DFT results

Compound, Space group, Theory, B0 [GPa]
magnesium iron arsenide (MgFe₆As₄), P-6m2, r2SCAN meta-GGA, 98
Ca2ZnBiSb, Pmmn, r2SCAN+rVV10, 42
Ti₅BSb₃, P6₃/mcm, r2SCAN meta-GGA, 126
Co-Ni-Pt compound Co₄Ni₄Pt, I4/mmm, r2SCAN meta-GGA, 226
MgRu2P2, I4/mmm, r2SCAN meta-GGA, 173
SrLaPd2Ge4, Amm2, r2SCAN meta-GGA, 84
Hf-Ti-Zn compound Hf₂TiZn₃, P4/mmm, r2SCAN meta-GGA, 125
potassium tin oxide (K₂SnO₂), P2₁2₁2₁, r2SCAN meta-GGA, 25
BaSr2Al9, R-3m, r2SCAN meta-GGA, 55
BaGeS₂, Pmc2₁, r2SCAN+rVV10, 45
yttrium rhodium platinum silicide (Y₂RhPtSi₄), Amm2, r2SCAN meta-GGA, 135
Li2AlCrO4, P2/m, r2SCAN+U, 148
zirconium iridium sulfide (Zr₃IrS), Cmcm, r2SCAN meta-GGA, 140
YScF6, Fm-3m, r2SCAN meta-GGA, 87
copper magnesium oxide (CuMg₃₁O₃₂), Pm-3m, r2SCAN meta-GGA, 163
C₁₂H₈FeN₄S₂, C2/c, r2SCAN+rVV10, 26